DFT results

When TlFe(CO3)2 in R-3 is calculated with r2SCAN+U, the average iron spin moment with its induced spin polarisation included is 5 Bohr magnetons.

We ran r2SCAN meta-GGA on Nd12Re5C15 in P-62m and found that its formation energy from the elements is -0.40 eV per atom.

When Cs2CuPuI6 in C2/m is calculated with r2SCAN+U, the closest Cu–I contact distance is 2.49 Å, the closest Pu–I contact distance is 3.09 Å and the closest Cs–I contact distance is 4.03 Å.

We ran r2SCAN meta-GGA on WAl in Fd-3m and found that its average QTAIM charge of W is -1.57 e and its average QTAIM charge of Al is 1.57 e.